Crystal  Space group  System  Theory  Remark  Result
TaRu₅Al₄  P4/mmm, #123  neutral Ru antisite on the Ta site, 40-atom cell, from the pure elements  MACE-MPA-0 (machine-learned potential)  -  defect formation energy 1.7 eV
MnGaAl2  I4/mmm  (100) surface, 3.7 Å film  r2SCAN  doubtful: the cell's symmetry or starting geometry may have kept it from a lower structure  average DOS within approximately ±0.2 eV of the Fermi level 0.616 states/eV per atom; spin polarisation near the Fermi level -56.54 %; largest on-site spin moment 2.165 Bohr magnetons
ScSb  P63/mmc  (11-20) surface, 8.2 Å film  mBEEF  doubtful: the gap is so narrow that the bands may be crossed or inverted  calculated direct band gap 0.413 eV
ordered Ba₁.₅Sr₁.₅Mg(010)  Immm, #71  8.9 Å film  r2SCAN  -  electron work function 2.5 eV
LaCuIn₃(100)  I4mm, #107  9.0 Å film  PBEsol  -  specific surface energy 1.0 J m-2
BaCuGe₃(100)  I4mm, #107  4.5 Å film  HSE06  -  average DOS within approximately ±0.2 eV of the Fermi level 0.502 states/eV per atom
WCoPt  Imm2, #44  neutral W antisite on the Pt site, 27-atom cell  HSEsol  -  average DOS within approximately ±0.4 eV of the Fermi level 0.521 states/eV per atom
WCoNi₂(100)  I4/mmm, #139  5.2 Å film  r2SCAN  doubtful: the cells may be in different spin or electronic states, so their differences needn't come from the stated change  specific surface energy 2.9 J m-2
B2 TiRu  Pm3̄m, #221  Mn at the Ti position, 25% Mn  HSE06  -  average DOS within approximately ±0.4 eV of the Fermi level 0.313 states/eV per atom; spin polarisation near the Fermi level 47.96 %; M_tot per cell 3.565 Bohr magnetons; largest on-site spin moment 4.015 Bohr magnetons
TaWReS6  -  sheet  HSE06  -  calculated width of the largest electronic gap close to EF 1.929 eV; calculated E_gap (HOMO-LUMO) 1.929 eV
MgTi4S8  R-3m  Se substituting for S (4-fold site), 3.12% Se  r2SCAN  -  average DOS within approximately ±0.4 eV of the Fermi level 0.473 states/eV per atom
Ca₈Pd₃Au₃Zn₂  Fmm2, #42  -  r2SCAN+rVV10  -  average DOS within approximately ±0.4 eV of the Fermi level 0.469 states/eV per atom; ΔE_mix vs. Pmm2 Ca₄Au₃Zn and Pmm2 Ca₄Pd₃Zn -10.33 meV per atom